Calculated properties

* LaRh₂Si₂N (I4/mmm, #139), P_{N}, 1 in 5: HSE06 (remark: doubtful: it includes the strain energy of another functional's geometry) substitution energy E_sub 2.0 eV
* Chevrel phase CeMo₆S₈, Nb_{Mo}, 1 in 12: LDA substitution energy E_sub -0.1 eV